WMo3VC5 (Amm2), -1% uniaxial strain along [001] | r²SCAN | average volume per atom 10.1 Å³ per atom
VTiTaO6 (P4_2nm, #102) | PET-OMat-S (machine-learned potential) (remark: without LO-TO splitting) | ω_max(Γ) 801 cm⁻¹
Ca2In6SiGe (Amm2, #38) | PET-OMat-S (machine-learned potential) | formation energy -0.12 eV per atom
Ag2HfCl6 (R-3, #148) | PET-MAD-S 1.6+D3(BJ) (machine-learned potential) | average volume per atom 24.3 Å³ per atom
VSe2 (P6_3mc, #186) | LDA | magnetic moment 0.18 μ_B/atom
Ta6S (P-1) | MS1 | DOS near E_F (about ±0.4 eV) 0.631 states/eV per atom
Zr2CoZn (P4/mmm) | vdW-DF (remark: not the ground state; doubtful) | DOS near E_F (about ±0.2 eV) 0.814 states/eV per atom | mean carrier speed at the Fermi energy 3.038 10⁵ m/s
TiTaAl (P63/mmc) | r²SCAN | unit cell dimension a 4.586 Å | c 5.461 Å | density 8.542 g/cc | mean nearest-neighbour distance 2.675 Å
W3MoSe6Te2 (Pmm2, #25) | PET-MAD-S 1.6 (machine-learned potential) (remark: doubtful: it includes the strain energy of another functional's geometry) | formation energy -0.50 eV per atom
Mo3Cr2 (P4/mmm, #123) | HSE06 | calculated E_gap 0.00 eV
Ga7AlTe2Se6 (P3m1) | PET-MAD-S 1.6+D3(BJ) (machine-learned potential) | formation energy -0.62 eV per atom
Ca2GeTe4 (P2_1/m, #11) | PET-OMat-S (machine-learned potential) (remark: without LO-TO splitting) | ω_max(Γ) 230 cm⁻¹
VSn2TaTe7Se (Pm, #6), P = 2 GPa | vdW-DF2 | DOS near E_F (about ±0.4 eV) 0.665 states/eV per atom
Pd6CuAuIn2 (P-1, #2), -1.6% isotropic strain within the (001) plane | r²SCAN | DOS near E_F (about ±0.4 eV) 0.363 states/eV per atom | energy difference ΔE with respect to the unstrained lattice 7.342 meV per atom | average in-plane stress (σ_xx + σ_yy)/2 (tensile > 0) -4.857 GPa
AlIn2Se3 (P1, #1) | GLLB-SC | calculated E_gap 2.00 eV
Na2MnF6 (P-31m, #162), ferromagnetic order | HSE06 | maximum local spin moment 2.662 μB
YbFCl (P4/nmm, #129), P = 12 GPa | PBEsol | orientationally averaged effective hole mass (harmonic average) 0.904 m0 | median optical excitation energy 10.66 eV
In5Ga3As8 (Pmm2, #25) | HSE06 | calculated E_g (direct) 0.518 eV
Ir5Pt (P4/mmm, #123) | MACE-MPA-0 (machine-learned potential) | incompressibility 390 GPa
C20H14N4 (P-1) | GW (G0W0@r2SCAN) | calculated E_g (direct) 3.998 eV
Cr3Fe (Pm-3n) | PBEsol+DMFT | largest lasting magnetic moment of any d shell in the paramagnetic regime 0.618 μB | largest unscreened (instantaneous) d-shell local moment 1.965 μB | quasi-particle mass in units of the bare band mass 1.469
Co7Rh (Imm2, #44) | PBEsol | magnetic moment 1.47 μ_B/atom
YTaN2O (P4mm, #99), P = 10 GPa | PET-MAD-S 1.6+D3(BJ) (machine-learned potential) | average volume per atom 12.5 Å³ per atom
Mg2Ge (Pnma, #62) | r²SCAN | average volume per atom 19.8 Å³ per atom
TiZn2Al5 (C2/m, #12), -1% isotropic strain within the (010) plane | PBEsol+DMFT | calculated E_gap 0.00 eV
Hf3NbO8 (Cmmm, #65), -1% [001] uniaxial strain | r²SCAN | unit cell dimension a 7.184 Å | lattice parameter b 10.08 Å | c 3.527 Å | density 9.835 g/cc | mean nearest-neighbour distance 2.171 Å | shortest Nb–neighbor distance in the first coordination shell 2.159 Å
Ca4AgTiN2 (Amm2) | PBEsol | average volume per atom 20.8 Å³ per atom
Au2CuAlTe4 (Aem2) | r²SCAN | maximum first-shell bond length around copper 2.563 Å
K3Na2AuO2Te (P-4m2, #115) | PBEsol | formation energy -1.02 eV per atom
L21 NbRu2Al | r²SCAN | formation energy -0.76 eV per atom
Ir4AgCu (Amm2, #38) | HISS | DOS near E_F (about ±0.2 eV) 0.548 states/eV per atom
RuI3 (P-31m) | rVV10 | calculated E_gap 0.00 eV